First-principles data

Formula, Space group, Case, Theory, Computed E_g (direct) [eV]
ScTlS2, P63/mmc, -, LDA (VWN), 1.543
Mg3Pb5Se2Te6, Cm, -, LDA, 0.682
KLaSiS4, P2_1/m, "+2.4% biaxial strain in the (001) plane, other dimensions held", vdW-DF-C09, 2.588
CdSnGe2O7, C2, -0.8% biaxial strain in the (001) plane, PBE, 2.189
Ge2SiCN4O2, P1, -, HSE06@PBE, 5.506
GeWO5, I4mm, at 4 GPa, HSE06@PBE, 4.167
SnGeTe2, Pmn21, +0.8% biaxial strain in the (010) plane, rVV10, 0.424
In4GaAl2P7, R3m, at 2 GPa, SCAN, 1.283